When SrMo$_2$P$_3$O$_{12}$ (space group P$\bar{1}$) is calculated with r²SCAN+U, the elastic constant (C44) is 66.9 GPa, the elastic constant (C55) is 61.7 GPa, the elastic constant (C66) is 39.8 GPa, the elastic constant (C14) is 9.9 GPa, the elastic constant (C15) is 1.8 GPa and the elastic constant (C16) is 5.4 GPa.